Computed values

sulfur substituting for silicon at the coincidence interface of B20-structure CoSi(001) with body-centered cubic tantalum (110), area per solute 1.15 nm², surface cell ratio 6:15, relative rotation 1°, residual Ta strain 2.7% / -3.2%
functional: r2SCAN
remark: not checked against measurements; an idealized interface, with no sites tried inside the Ta; r2SCAN probably overstates its magnetism; the host has moments that may be an artifact; the interface was relaxed in a higher electronic state; the conductor would break within itself first
substitutional-solute segregation energy to the CoSi fracture surface from bulk CoSi (negative for favorable segregation): -2.52 eV